DFT results

Formula & Space group & Functional & Formation enthalpy [eV/atom] \\
\hline
Na5 Pa1 S5 & C2/m & r2SCAN & -1.57 \\
P2 Sc3 Se1 & I4/mmm & r2SCAN & -1.79 \\
Au2 Ni1 Pd8 & P$\bar{1}$ & r2SCAN & -0.03 \\
Mg3Pd12Al & P4/mmm & r2SCAN & -0.50 \\
Al1 Pt1 Ta2 & P4mm & r2SCAN & -0.53 \\
Y3Ru4Si12 & Cmce & r2SCAN & -0.66 \\
Ac2 Cl2 Se1 & R$\bar{3}$m & r2SCAN+rVV10 & -2.33 \\
MgPd3Au2 & Cmmm & r2SCAN & -0.37 \\
Ce2 Cr1 Cs2 Se6 & C2/m & r2SCAN+rVV10 & -1.60 \\
Au6 Hf1 Pd12 & R$\bar{3}$ & r2SCAN & -0.28 \\
C$_{12}$H$_8$FN$_2$O$_2$V & P$\bar{1}$ & r2SCAN+rVV10 & -0.40 \\
F6 Mn1 Pu1 & Fm$\bar{3}$m & r2SCAN+U & -3.49 \\
Ba4As2P & I-42d & r2SCAN+rVV10 & -1.29 \\
Ag1 Se4 Te1 & P2/c & r2SCAN+rVV10 & 0.07 \\
Hf4CuSi4 & C2/m & r2SCAN & -0.79 \\
Ce3 Rb3 Te8 Ti1 & R$\bar{3}$m & r2SCAN+rVV10 & -1.42 \\